Si(100)-(2×1):F with one F on each dimer atom, etch step F2(g) → F (on a further Si and a further Si) + F (on a further Si), with the surface's Si-Si parted (the first reaction of F2 near the Si-Ge back bond of (*Ge)SiF3; once the site has reacted with 2 F2; Ge in place of two of the site's Si neighbours), 1.18 nm² cell / RPBE//r2SCAN+rVV10 (remark: not checked against measurements) / adsorption energy before reaction (negative if bound) 0.14 eV / reaction energy (from the separated reactants to the product) -4.74 eV
amorphous SiO2 surface with OSiMe3 and OH coverages of 2.1 and 2.1 nm⁻², respectively, etch step (*O)3Si(OH) + HF(g) → (*O)3SiF + H2O(g) (HF replacing OH), at the Si that starts bonded to O at 1.60, O at 1.61, O at 1.62 and O at 1.65 Å, whose 1.62 Å bond breaks, 1.45 nm² cell / HSE06-D3(BJ)//r2SCAN+rVV10 with a ωB97M-V cluster correction (remark: not checked against measurements; one patch of a glass that a learned potential made; one site of one small amorphous model) / adsorption energy before reaction (negative if bound) -0.46 eV / reaction energy (from the separated reactants to the separated products) -0.09 eV / reaction energy (from the separated reactants to the adsorbed products, before desorption) -0.63 eV / desorption energy of the gaseous product 0.54 eV